DFT results

- monoclinic CoFe₂Ni₃Pd₂ in C2/m: SevenNet-0 (machine-learned potential) mean atomic volume 12.1 Å³/atom
- A-type Y2O3 in P-3m1: HSE03 calculated band gap 5.46 eV [experiment: Y2O3 (Ia-3): band gap = 5.6 eV (approximate value)]
- tetragonal CCr₂N in P4/mmm: r2SCAN (remark: not the ground state) calculated band gap 0.00 eV
- monoclinic BeHg₂O₅Zn₂ in C2/m: PBE ρ 7.923 g/cm³, mean nearest-neighbour distance 1.926 Å, lattice constant a 10.84 Å, unit cell dimension b 4.057 Å, c 7.214 Å, β (conventional cell) 124.8 °